Simulation summary

Sr3Fe2SnO9 (P-3m1) by r2SCAN+U => μ_0M_s 0.51 T, spin polarization P at the Fermi energy 73 %
La2RuGa (P21/m) by r²SCAN => partial DOS of La 5d states at EF per eV and La atom 0.71, partial DOS of La 4f states at EF per eV and La atom 0.085, partial DOS of Ru 4d states at EF per eV and Ru atom 0.51, partial DOS of Ga 4s states at EF per eV and Ga atom 0.064, partial DOS of Ga 4p states at EF per eV and Ga atom 0.57
BaRhSiN (P4/nmm) by r²SCAN => CIE 1976 lightness 68, a* 1, b* coordinate in CIELAB colour space 5, CIE 1976 a,b chroma 5
K3Pb2Cl8 (P-1) by r2SCAN+rVV10 => average Bader volume per K atom 21.4 Å³, average Bader volume per Pb atom 22.6 Å³, average Bader volume per Cl atom 35.3 Å³
Ba3Pd9Sn2 (Immm) by r²SCAN => imaginary part of the dielectric constant due to interband transitions at 0.5 eV 54, imaginary part of the dielectric constant due to interband transitions at 0.75 eV 44, imaginary part of the dielectric constant due to interband transitions at 1 eV 24, imaginary part of the dielectric constant due to interband transitions at 1.25 eV 22, imaginary part of the dielectric constant due to interband transitions at 1.5 eV 20, imaginary part of the dielectric constant due to interband transitions at 2 eV 14
C4H6N14Ni (P-1) by r2SCAN+rVV10 => magnetic moment per atom 0.08 μB per atom
MgHfCo2 (P4/mmm) by r²SCAN => reflectivity at 450 nm 49 %, reflectivity at 550 nm 51 %, reflectivity at 633 nm 53 %, reflectivity at 650 nm 53 %
Ba2BiFeO5 (Cmc2_1) by r2SCAN+U => electron DOS mass mde 11 m₀, conduction-band effective DOS at 300 K 9.1e+20 cm^-3, energy of the next same-spin conduction band above the lowest conduction band 0.00 eV, hole effective mass mh* 5.6 m₀, density of states effective mass of holes 7.0 m₀, hole effective density of states (Nv) at 300 K 4.6e+20 cm^-3
Rb2SrUSe4 (P2/m) by HSE => computed band-gap energy 2.26 eV
Y5RuAg4 (P4/mmm) by r²SCAN => ε′(633 nm) -2.9, absorptive part ε2 of the complex permittivity for 633 nm light 11
MgVP2O7 (C2) by HSE => computed band-gap energy 4.22 eV
CsK2LiH4 (Cmcm) by r²SCAN => first-neighbor distance r(Li–H) 1.87 angstrom, first-neighbor distance r(K–H) 2.72 angstrom, first-neighbor distance r(Cs–H) 3.16 angstrom
NiSnTe (Pca2_1) by r²SCAN => plasma energy 1.57 eV, rms electron group velocity at EF 3.01 ×10⁵ m/s, ρλ 64.3 ×10⁻¹⁶ Ω m², lowest free-carrier plasma energy 1.26 eV, highest plasma frequency ωp in any direction 1.77 eV, best-axis ρλ 51.5 ×10⁻¹⁶ Ω m²
TaNb5Mo6 (Immm) by r²SCAN => imaginary part of the dielectric constant due to interband transitions at 3 eV 21, imaginary part of the dielectric constant due to interband transitions at 5 eV 20
RhGeRuO6 (P42nm) by r²SCAN => elastic stiffness C11 332 GPa, elastic stiffness C12 234 GPa, elastic stiffness C13 176 GPa, elastic stiffness C33 553 GPa, elastic stiffness C44 126 GPa, elastic stiffness C66 236 GPa
LiMnH4P4O14 (P-1) by r2SCAN+U+rVV10 => average net Bader charge per Li atom 0.93 e, average net Bader charge per Mn atom 1.98 e, average net Bader charge per H atom 0.68 e, average net Bader charge per P atom 3.89 e, average net Bader charge per O atom -1.51 e
YCrWO6 (Pna21) by r2SCAN+U => Pugh's ductility index (B/G) 1.83, longitudinal sound velocity vL 6.80 km/s, transverse sound velocity 3.83 km/s, average speed of sound 4.26 km/s, Debye temperature θD 563 K, minimum lattice thermal conductivity κ_min 1.6 W/mK
WNi6Pt2 (P-1) by r²SCAN => partial DOS of W 5d states at EF per eV and W atom 0.67, partial DOS of Ni 3d states at EF per eV and Ni atom 1.15, partial DOS of Pt 5d states at EF per eV and Pt atom 0.57
PbNiIO6 (P312) by r²SCAN => electron band mass 2.10 m₀
Sr2Al2Si3 (C2/m) by r²SCAN => partial DOS of Sr 4d states at EF per eV and Sr atom 0.23, partial DOS of Al 3p states at EF per eV and Al atom 0.093, partial DOS of Si 3p states at EF per eV and Si atom 0.56
C9H16O5S (P2_1) by r2SCAN+rVV10 shifted to the HSE06 gap => n (λ = 589 nm, E at 7° to a) 1.62, refractive index nb at 589 nm 1.64, refractive index approximately perpendicular to (001) at a wavelength of 589 nm 1.66
W13Mn3 (Amm2) by r²SCAN => per-atom electron population of the occupied W(5d) states 5.0, centroid of the occupied W 5d PDOS (EF = 0) -2.96 eV, per-atom electron population of the occupied Mn(3d) states 5.7, centroid of the occupied Mn 3d PDOS (EF = 0) -2.32 eV
AsCl11 (P-1) by r2SCAN+rVV10 => E_form -0.37 eV per atom
C16H10Fe2N2O5S (P-1) by r2SCAN+rVV10 => per-atom electron population of the occupied N(2p) states 3.4, band center ε_2p − E_VBM of occupied N states -5.64 eV, per-atom electron population of the occupied H(1s) states 0.7, band center ε_1s − E_VBM of occupied H states -6.61 eV, per-atom electron population of the occupied Fe(3d) states 6.8, band center ε_3d − E_VBM of occupied Fe states -1.88 eV